Computed values

* tetragonal AlInMgSe₄ [I4̄]: HSE06 calculated smallest direct gap 2.893 eV
* ScMn6Al2Ge4 [P-6m2], spins ferromagnetic: LDA (remark: doubtful: it includes the strain energy of another functional's geometry) formation energy -0.30 eV per atom
* InGaZnO4 [R3m], +1.5% biaxial strain in the (11-20) plane: PBEsol energy relative to the unstrained cell 3.727 meV/atom, mean in-plane stress, positive in tension 3.667 GPa
* trigonal MoS₈Sn₂W [P3m1]: MACE-MPA-0+D3(BJ) (machine-learned potential) formation energy -0.52 eV per atom